crystal & space group & system & functional & remark & result \\
\hline
cubic Al & Fm-3m, #225 & random substitution of aluminum by germanium, defect-to-lattice-site ratio 25.0:100 & PBEsol & - & rms displacement u$_{rms}$ of atoms from their lattice sites 0.08 Å; max. principal strain vs. ideal crystal of equal volume, any cell, ±2 % points 2.2 % \\
the reaction SiCl4* → SiCl3* + Cl* on Ru/Si-terminated CsCl-type RuSi(110) precovered with 14.4 Si per nm² & - & 0.97 nm² cell & optB88-vdW//rev-vdW-DF2 & the same calculation in rev-vdW-DF2 missed its lab check on clean surfaces' barriers; DFT didn't follow the whole path; the clean surface's value is doubtful; it binds differently on the clean surface & TS energy shift, covered minus clean surface, gas-referenced 0.07 eV \\
rock-salt MgO & - & Ga$_{Mg}$, charge 0, spin 1/2, about Oh symmetry, nucleus: Mg with 6 O at 2.10 to 2.11 Å, 2.99 Å from the atom with the most spin, mean of 12 alike & DD-PBE0 on HSE06 geometries & this charge is never the stable one & magnesium-25 quadrupole coupling constant eQV_zz/h 0.97 MHz; net spin within the atom's Voronoi cell 0.001 electrons \\
reaction Pt(MeCp)(CH3)3(g) + CH3CH(CH3)OH(g) → Pt(s) + cyclo[C(CH2)CHCHCHCH](g) + CH3C(CH3)O(g) + 3 CH4(g) & - & - & RPBE//rev-vdW-DF2 & this method missed its lab check, putting depositions too far uphill & ZPE-uncorrected reaction energy (electronic energies only) -1.71 eV; free energy of reaction, ΔG$_r$, at 200 °C and a partial pressure of 1 bar for each gas -3.87 eV; free energy of reaction, ΔG$_r$, at 300 °C and a partial pressure of 1 bar for each gas -4.27 eV; free energy of reaction, ΔG$_r$, at 400 °C and a partial pressure of 1 bar for each gas -4.66 eV \\
(0001) surface of AlN with three fluorine atoms for every four outermost aluminum atoms & - & C atom (bonded to 3 H and C) of intact adsorbed EtSH, adsorption density 1.00 nm⁻² & HSE06 ΔSCF on r²SCAN+rVV10 geometries & its lab check passed, but had no case like this; the slab has an unscreened polarization field; the slab's own field lowers the top's lines by roughly 0.55 eV against the substrate's; a bond of the surface opens & C 1s core ionization energy (relative to the vacuum level of the surface with no adsorbate, calibrated using one experimental peak) 291.50 eV \\
F-43m GaSb containing 5.5×10²⁰ cm⁻³ of Zn_Ga defects (3.12% of Ga sites) & - & non-SOC calculation, ordered array of charge-neutral dopants, undoped r2SCAN+rVV10 cell parameters & LAK on r²SCAN geometries & not checked against measurements & VBM position above E$_F$ in the charged, jellium-compensated undoped cell with the same hole count 0.254 eV \\
bixbyite In2O3 & Ia-3 & Mo on In's site next to interstitial O, charge +1, C1 symmetry, local vibrational mode: the 3rd highest of 6, mostly of atoms other than the defect's O & r²SCAN & its lab check passed, but had no case like this & harmonic wavenumber shift Δν on substituting ¹⁸O for ¹⁶O at the defect's oxygen site -1.3 cm^-1 \\
Ir(acac)3(ads) → Ir(CH$_3$C(O)CC(CH$_3$)O)(acac)2(ads) + H(ads) on CO-precovered Ir(211) (5.5 CO/nm²) & - & 1.82 nm² cell, acac: acetylacetonate & harmonic transition-state theory on r²SCAN+rVV10//rev-vdW-DF2 & the same calculation in rev-vdW-DF2 missed its lab check on clean surfaces' barriers; any barrier to entering the layer is left out; may be too fast, as any rise to the separated fragments isn't counted & log10(s$_r$) at 300 °C, with s$_r$ the reactive sticking coefficient without blocking by the layer 0.0 \\